{"formula": "Mg at Hf's lattice site in an m-HfO₂(010) stack between Mo(110) electrodes", "case": "distance to the outermost electrode plane 2.8 Å, interface 1, neighbours: 1 Mo, 5 O, sheet density 9.4×10¹³ cm⁻²", "xc": "DFT-r2SCAN", "remark": "one site in one model; includes another atom's leaving its site", "number of Bader electrons that the electrode gains from the defect": -0.67, "length of the Mg atom's shortest bond, to O [Å]": 1.970, "Bader charge of the Mg atom [e]": 1.72}